First-principles data

Crystal & Symmetry & Case & Functional & Remark & Result & lab value \\
\hline
In5Al2PAs6 & Imm2 & -1.5% biaxial strain in the (001) plane, other dimensions held & DFT (PBEsol) & - & computed band gap 0.37 eV & - \\
Pb2Pd2TaSc & No. 160 & - & GW (G₀W₀@PBEsol) & - & computed smallest direct gap 0.986 eV & - \\
Zn3Hg2SeTe4 & No. 44 & (001) plane strained biaxially by +3% & DFT (PBE) & - & volume 32.1 Å³/atom & - \\
Sn3N4 & I-43d & - & DFT (PBE) & - & lowest optical phonon at the zone centre (negative if imaginary) 76.22 cm⁻¹ & - \\
beta-Co & - & - & PBE+rVV10L & - & net moment 1.62 μB/atom & saturation moment per atom 1.7 μB (fcc, approximate value) \\
Ag5AsBr2 & No. 166 & - & DFT (PBEsol) & - & lattice constant a 4.348 Å; lattice constant c 32.58 Å; density 7.230 g/cm³; mean distance to the nearest neighbour 2.695 Å; shortest distance from Br to its first shell of neighbours 2.893 Å; longest distance from Br to its first shell of neighbours 3.215 Å & - \\
GeZr3O8 & No. 139 & lattice parameters set to NbZr3O8 values & DFT (PBE) & - & mean distance to the nearest neighbour 2.173 Å; mean distance from the Ge site to its 8 nearest neighbours 2.157 Å & - \\
Sn4Mn6ScGe2 & No. 191 & - & optB86b-vdW & doubtful: it includes the strain energy of another functional's geometry & energy of formation -0.23 eV/atom & - \\
Ga3AlN4 & P3m1 & - & r2SCAN+rVV10 & - & hole mass (harmonic mean over directions) 0.566 m_e & - \\
Sn8AuPd & No. 21 & - & DFT (PBEsol) & - & density of states within about 0.2 eV of the Fermi level 0.386 states/eV per atom & - \\
Pb4S2SeTe & No. 10 & - & revTPSS & doubtful: the gap is so narrow that the bands may be inverted & mean electron mass 0.13 m_e & - \\
MoWSeSTe2 & No. 156 & +0.8% strain applied along the [11-20] axis & DFT-LDA & - & hole mass (harmonic mean over directions) 1.072 m_e & - \\